Simulation summary

4H-CSi in No. 186, Cl_{C}–N_{C} pair, charge-state-specific ground-state geometry; DD-r2SCAN (remark: not checked against measurements); relaxation volume (charge +2, Fermi level at the valence band top): 11.5 Å³; relaxation volume (charge +2, Fermi level at the conduction band bottom): 12.5 Å³; slope of the formation energy with tensile biaxial strain in the (001) plane (charge +2, Fermi level at the valence band top): -383 meV/%; slope of the formation energy with tensile strain under uniaxial stress along [100] (charge +2, Fermi level at the valence band top, minimum over orientations): -294 meV/%; slope of the formation energy with tensile strain under uniaxial stress along [100] (charge +2, Fermi level at the valence band top, maximum over orientations): -66 meV/%